DFT results

According to r2SCAN on r2SCAN+rVV10 geometries, an isolated slab with 6 metal-atom layers built from bulk P21/c Hf0.5Zr0.5O2 in the (001) orientation (Hf and Zr in alternate planes, 2×1 cell, bare, doped with 1 La for Hf and 1 F for O per 53 Å² cell, dopants in the outermost cation layer at the face with the lower vacuum level before doping) (remark: the same calculation in r2SCAN+rVV10 missed its lab check) has an E_seg vs. slab center (negative favors segregation) of -2.270 eV per La.